Formula, System, Theory, Remark, Bond dissociation energy at 0 K [eV]
gas-phase dissociation N2 → N + N, parent molecule: nitrogen, ωB97M-V//ωB97X-D3(BJ), not checked against measurements, 9.81
gas-phase dissociation NiCp(allyl) → NiCp + allyl, -, PBE0-D3(BJ)//ωB97X-D3(BJ), not checked against measurements, 2.89
unimolecular decomposition of TiF3Cl(g) to TiF3(g) and Cl(g), -, ωB97M-V//ωB97X-D3(BJ), not checked against measurements, 3.90
loss of PF3 from Ni(PF3)3 to give Ni(PF3)2 in the gas phase, -, ωB97M-V//ωB97X-D3(BJ), not checked against measurements, 1.46
gas-phase dissociation triazole → C2H2N3 (SMILES C1=NC=N[N]1) + H, "parent molecule: 1,2,4-triazole", B2GP-PLYP-D3(BJ)//ωB97X-D3(BJ), not checked against measurements, 4.65
gas-phase dissociation InCl3(thf) → InCl2(thf) + Cl, thf: tetrahydrofuran, B2GP-PLYP-D3(BJ)//ωB97X-D3(BJ), not checked against measurements, 3.96
Sn(O2CH)(g) dissociating to Sn(g) and O2CH(g), -, r²SCAN-D4//ωB97X-D3(BJ), not checked against measurements; an atom's spin-orbit lowering may be too small, 3.94
the gas-phase dissociation GaMe2(OEt) → GaMe2 + OEt, -, ωB97M-V//ωB97X-D3(BJ), not checked against measurements; a structure keeps a stray imaginary mode, 4.00